{"compound": "Pd₆CuAg₂", "space_group": "C2/m, monoclinic", "method": "r2SCAN", "average Bader charge of Pd [e]": -0.09, "average Bader charge of Cu [e]": 0.30, "average Bader charge of Ag [e]": 0.12}
{"compound": "AgCo(SO4)2", "space_group": "C2/m", "method": "r²SCAN+U", "average Bader charge of Ag [e]": 1.15, "average Bader charge of Co [e]": 1.56, "average Bader charge of S [e]": 4.09, "average Bader charge of O [e]": -1.36}
{"compound": "AgIn3Bi2", "space_group": "Cmcm", "method": "r²SCAN+rVV10", "average Bader charge of Ag [e]": -0.23, "average Bader charge of In [e]": 0.22, "average Bader charge of Bi [e]": -0.21}
{"compound": "Ag₉Al₂Sn", "space_group": "P4/mmm, tetragonal", "method": "r2SCAN", "average Bader charge of Ag [e]": -0.25, "average Bader charge of Al [e]": 1.00, "average Bader charge of Sn [e]": 0.25}
{"compound": "BaSrAu₂As₂", "space_group": "P-3m1, trigonal", "method": "r²SCAN+rVV10", "average Bader charge of Ba [e]": 1.36, "average Bader charge of Sr [e]": 1.47, "average Bader charge of Au [e]": -0.67, "average Bader charge of As [e]": -0.75}
{"compound": "Na₂SrMg(PO₄)₂", "space_group": "P2₁/c, monoclinic", "method": "r2SCAN", "average Bader charge of Na [e]": 0.89, "average Bader charge of Sr [e]": 1.68, "average Bader charge of Mg [e]": 1.79, "average Bader charge of P [e]": 3.87, "average Bader charge of O [e]": -1.63}
{"compound": "Sc₂MgTiO", "space_group": "P4/mmm, tetragonal", "method": "r2SCAN", "average Bader charge of Sc [e]": 0.98, "average Bader charge of Ti [e]": -0.99, "average Bader charge of O [e]": -1.61}
{"compound": "MgCuIn", "space_group": "P-62m, hexagonal", "method": "r2SCAN", "average Bader charge of Mg [e]": 1.56, "average Bader charge of Cu [e]": -1.00, "average Bader charge of In [e]": -0.56}
{"compound": "CaSn₂Sb", "space_group": "P4/mmm, tetragonal", "method": "r²SCAN+rVV10", "average Bader charge of Ca [e]": 1.35, "average Bader charge of Sn [e]": -0.25, "average Bader charge of Sb [e]": -0.85}
{"compound": "Rb₃B₆O₁₀Br", "space_group": "R3m, rhombohedral", "method": "r2SCAN", "average Bader charge of Rb [e]": 0.87, "average Bader charge of B [e]": 2.43, "average Bader charge of O [e]": -1.64, "average Bader charge of Br [e]": -0.81}
{"compound": "Zn₄Ga", "space_group": "R-3m, rhombohedral", "method": "r2SCAN", "average Bader charge of Zn [e]": 0.02, "average Bader charge of Ga [e]": -0.08}
{"compound": "La₆Zn₂Ga", "space_group": "Fmmm, orthorhombic", "method": "r2SCAN", "average Bader charge of La [e]": 0.68, "average Bader charge of Zn [e]": -1.28, "average Bader charge of Ga [e]": -1.54}
{"compound": "TlPaTeO₆", "space_group": "P-31c, trigonal", "method": "r2SCAN", "average Bader charge of Tl [e]": 0.86, "average Bader charge of Pa [e]": 3.00, "average Bader charge of Te [e]": 3.41, "average Bader charge of O [e]": -1.21}
{"compound": "Y₂Cu₆Ga", "space_group": "P-3m1, trigonal", "method": "r2SCAN", "average Bader charge of Y [e]": 1.67, "average Bader charge of Cu [e]": -0.48, "average Bader charge of Ga [e]": -0.48}
{"compound": "K₂ZnSnO₄", "space_group": "I-4, tetragonal", "method": "r2SCAN", "average Bader charge of K [e]": 0.84, "average Bader charge of Zn [e]": 1.29, "average Bader charge of Sn [e]": 2.32, "average Bader charge of O [e]": -1.32}
{"compound": "Zr₆PTe₂", "space_group": "P-62m, hexagonal", "method": "r2SCAN", "average Bader charge of Zr [e]": 0.89, "average Bader charge of P [e]": -2.09, "average Bader charge of Te [e]": -1.64}
{"compound": "BaScCo₄P₄", "space_group": "P4/mmm, tetragonal", "method": "r2SCAN", "average Bader charge of Ba [e]": 1.28, "average Bader charge of Sc [e]": 1.62, "average Bader charge of Co [e]": 0.05, "average Bader charge of P [e]": -0.78}
{"compound": "Y₂RhPt₃Ga₄", "space_group": "P-4m2, tetragonal", "method": "r2SCAN", "average Bader charge of Y [e]": 1.86, "average Bader charge of Rh [e]": -0.72, "average Bader charge of Pt [e]": -1.54, "average Bader charge of Ga [e]": 0.41}
{"compound": "Mg₄HfPd₁₅", "space_group": "P4/mmm, tetragonal", "method": "r2SCAN", "average Bader charge of Mg [e]": 1.62, "average Bader charge of Hf [e]": 1.86, "average Bader charge of Pd [e]": -0.56}
{"compound": "VAl", "space_group": "Pmma, orthorhombic", "method": "r2SCAN", "average Bader charge of V [e]": 0.15, "average Bader charge of Al [e]": -0.15}
{"compound": "C₁₁H₁₆Cl₃N₅Pd", "space_group": "P-1, triclinic", "method": "r²SCAN+rVV10", "average Bader charge of Pd [e]": 0.78, "average Bader charge of C [e]": 0.39, "average Bader charge of N [e]": -1.27, "average Bader charge of H [e]": 0.17, "average Bader charge of Cl [e]": -0.49}
{"compound": "PbSnGeCl6", "space_group": "P42nm", "method": "r²SCAN+rVV10", "average Bader charge of Pb [e]": 1.35, "average Bader charge of Sn [e]": 1.37, "average Bader charge of Ge [e]": 1.21, "average Bader charge of Cl [e]": -0.66}
{"compound": "SrIr₂Zn₃", "space_group": "P6/mmm, hexagonal", "method": "r2SCAN", "average Bader charge of Sr [e]": 1.37, "average Bader charge of Ir [e]": -1.07, "average Bader charge of Zn [e]": 0.25}
{"compound": "BaAg₃", "space_group": "R-3m, rhombohedral", "method": "r2SCAN", "average Bader charge of Ba [e]": 1.28, "average Bader charge of Ag [e]": -0.43}
{"compound": "Hf4Te5S", "space_group": "C2/m", "method": "r²SCAN+rVV10", "average Bader charge of Hf [e]": 1.66, "average Bader charge of Te [e]": -0.94, "average Bader charge of S [e]": -1.96}
{"compound": "V(PO₄)F", "space_group": "P-1, triclinic", "method": "r²SCAN+U", "average Bader charge of V [e]": 2.34, "average Bader charge of P [e]": 3.90, "average Bader charge of O [e]": -1.42, "average Bader charge of F [e]": -0.57}
{"compound": "AuGeTe", "space_group": "P1, triclinic", "method": "r²SCAN+rVV10", "average Bader charge of Au [e]": -0.34, "average Bader charge of Ge [e]": 0.40, "average Bader charge of Te [e]": -0.06}
{"compound": "Ca(BF₄)₃", "space_group": "P6₃/m, hexagonal", "method": "r2SCAN", "average Bader charge of Ca [e]": 1.77, "average Bader charge of B [e]": 2.52, "average Bader charge of F [e]": -0.78}
{"compound": "Ni₂Mn₃Sb(PO₄)₆", "space_group": "P1, triclinic", "method": "r²SCAN+U", "average Bader charge of Ni [e]": 1.46, "average Bader charge of Mn [e]": 1.98, "average Bader charge of Sb [e]": 3.25, "average Bader charge of P [e]": 3.90, "average Bader charge of O [e]": -1.48}
{"compound": "Ba2TcO4", "space_group": "I4/mmm", "method": "r2SCAN", "average Bader charge of Ba [e]": 1.54, "average Bader charge of Tc [e]": 2.05, "average Bader charge of O [e]": -1.28}
{"compound": "Sc₆Fe₂Ge", "space_group": "Immm, orthorhombic", "method": "r2SCAN", "average Bader charge of Sc [e]": 1.13, "average Bader charge of Fe [e]": -2.19, "average Bader charge of Ge [e]": -2.40}
{"compound": "MgZnSnF6", "space_group": "P312", "method": "r2SCAN", "average Bader charge of Mg [e]": 1.79, "average Bader charge of Zn [e]": 1.51, "average Bader charge of Sn [e]": 1.71, "average Bader charge of F [e]": -0.83}